We ran DFT-r2SCAN on the (001) surface of CsAuTeSe2 (C2/c) (14.5 Å film) and found that its ionization energy is 4.83 eV.